Simulation summary

DFT-r2SCAN predicts that MgCdS2 in Cm, #8 (T/K = 300) has a lattice thermal conductivity within one 100 nm grain (a) of 2.8 W/(m K), a lattice thermal conductivity within one 100 nm grain (b) of 5.8 W/(m K) and a lattice thermal conductivity within one 100 nm grain (c) of 3.0 W/(m K).
DFT-r2SCAN predicts that Ta2Ru3Sn2 in R3m, #160 (T/K = 300) has a lattice thermal conductivity within one 100 nm grain (a) of 6.3 W/(m K), a lattice thermal conductivity within one 100 nm grain (b) of 6.3 W/(m K) and a lattice thermal conductivity within one 100 nm grain (c) of 6.1 W/(m K).
DFT-r2SCAN gives Cr5Ge3 in I4/mcm, #140 (T/K = 300) (remark: metallic, and in good metals electrons carry most of the heat; the lattice part leaves out scattering by electrons, so may be too high) a lattice thermal conductivity within one 100 nm grain (a) of 2.6 W/(m K), a lattice thermal conductivity within one 100 nm grain (b) of 2.6 W/(m K) and a lattice thermal conductivity within one 100 nm grain (c) of 1.9 W/(m K).
DFT-r2SCAN predicts that Ba3Sc2H2O5 in I4/mmm, #139 (T/K = 300) has a lattice thermal conductivity within one 100 nm grain (a) of 5.0 W/(m K), a lattice thermal conductivity within one 100 nm grain (b) of 5.0 W/(m K) and a lattice thermal conductivity within one 100 nm grain (c) of 1.1 W/(m K).